DFT results

Be4CdS3Se2(11-20) slab (R3m), 7.2 Å film by r²SCAN+D4 → E_vac − E_CBM 3.1 eV
PbSnCa4O8 (P2/m) by PBE → static relative permittivity 14
Al3NiRu(110) slab (I4mm), 4.4 Å film by r2SCAN → N(E) within ~0.2 eV of EF 0.537 states/eV per atom
NbTi3C4 (R-3m), N substituting for C (next to 6 Ti), 1 in 16 by PBE → N(E) within ~0.4 eV of EF 0.266 states/eV per atom
Zn4KAs3 (P4/mmm), neutral K vacancy (V_K), 32-atom cell, from the pure elements by PET-OMAD-S (machine-learned potential) → defect formation energy 2.0 eV
β-silicon nitride by HSE03 → calculated Eg (direct) 5.720 eV [expt.: Si3N4 (γ, spinel, Fd-3m): band gap = 5.05 eV]
GeSc2SeTe3(010) slab (Imm2), 8.7 Å film by HSE06 → ionization potential 4.8 eV
YAlIn2N4 (R-3m) by PW91 → cell volume per atom 12 Å³/atom
Mo3ReS8 (Pmm2), Cl substituting for S (site 4 of 4), 6.25% Cl by optB88-vdW (remark: doubtful: the average over energy may be far from the value at the Fermi level itself, and can even change the other way) → N(E) within ~0.4 eV of EF 0.358 states/eV per atom
breithauptite (NiSb) (P63/mmc), (10-10) surface, 10.3 Å film by PBE → N(E) within ~0.2 eV of EF 0.691 states/eV per atom
Ta2CN (P3m1), neutral Ta vacancy (V_Ta) (next to 3 C and 1 N), 36-atom cell by r²SCAN+D3(BJ) → N(E) within ~0.4 eV of EF 0.389 states/eV per atom
Cu2As (P4/nmm), neutral As vacancy (V_As), 24-atom cell, Cu-rich by PET-OMat-S (machine-learned potential) → defect formation energy 1.3 eV
PtZrS2Se2 (Pm), 2D form, 1 layer by r²SCAN+D3(BJ) (remark: doubtful) → ionization potential 6.1 eV
ZrGe3Si2N8 (Imm2) by r2SCAN → calculated largest eigenvalue gap in the neighborhood of the Fermi level 2.353 eV, calculated occupied-unoccupied gap 2.353 eV
Mg2STe(11-20) slab (P3m1), 10.7 Å film by LDA → ionization potential 5.7 eV
AlIn2Sb2As(010) slab (Imm2), 19.9 Å film by r2SCAN → ionization potential 4.8 eV
WMoTe4 (P21/m), neutral H interstitial, 24-atom cell by rev-vdW-DF2 → N(E) within ~0.4 eV of EF 0.327 states/eV per atom
rock salt zirconium nitride(110) slab, 9.7 Å film by optB88-vdW (remark: doubtful: it includes the strain energy of another functional's geometry) → surface energy 2.9 J/m²
WHfO4(100) slab (Pmn2_1), 9.1 Å film by PBE → work function Φ 2.9 eV
NiTiSi4 (R-3m), neutral Ni on the Si site (Ni_Si) (10-fold site), 24-atom cell, from the pure elements by MACE-MPA-0 (machine-learned potential) → defect formation energy -0.2 eV
InGaN2 (Cm) by r2SCAN → cell length a 12.38 Å, lattice parameter b 3.352 Å, c 8.018 Å
half-Heusler titanium cobalt antimonide, neutral Ti vacancy (V_Ti), 24-atom cell by r2SCAN → average nearest-neighbor outward relaxation at the defect site 0.004 Å, maximum host-atom displacement Δr_max 0.024 Å
corundum-type Ti2O3 (R-3c), (0001) surface, 9.3 Å film by PBE → work function Φ 3.2 eV [expt.: Ti2O3 (R-3c): work function = 3.9 eV (single crystal, (10-12) face, UHV cleaved)]
Sb4Se3Te3 (Pm), neutral Te on the Se site (Te_Se) (site 1 of 6), 40-atom cell, from the pure elements by LDA (remark: doubtful: it includes the strain energy of another functional's geometry) → defect formation energy 0.2 eV
Co4Ir(100) slab (C2/m), 3.6 Å film by revPBE → total magnetic moment per atom 1.5 μB/atom
NbSiC2 (P3m1) by PBEsol (remark: doubtful) → N(E) within ~0.4 eV of EF 0.454 states/eV per atom
AgBa2Sb(110) slab (Fm-3m), 11.6 Å film by PBEsol → surface energy 0.5 J/m²
NbTa3N4O4 (Cm) by PBE (remark: doubtful) → conduction-band effective mass 1.45 m₀
AgAu2 (Immm), (010) surface, 4.1 Å film by PBEsol → surface energy 1.2 J/m²
Zn3SeTe2(11-20) slab (P3m1), 6.4 Å film by PET-OMAD-S (machine-learned potential) → surface energy 0.3 J/m²
In3Al3Ni2 (P2/m) by LDA → calculated electronic band gap 0.0 eV
SrAl2Si2 (P-3m1), neutral Si vacancy, 30-atom cell by PBEsol → N(E) within ~0.4 eV of EF 0.226 states/eV per atom